crystal	symmetry	method	mean electron effective mass [electron masses]
baddeleyite-type NbNO	-	DFT-PBEsol	0.96
Li3SbS4 (lithium thioantimonate)	I-43m, no. 217	LAK	1.35